Calculated properties

At the r²SCAN+rVV10 level, KH4F5 [I41/a] shows a calculated VBM–CBM gap of 8.42 eV.
According to HSE06, HfZnCu<sub>2</sub>Te<sub>4</sub> [P-42m] has a calculated VBM–CBM gap of 1.73 eV.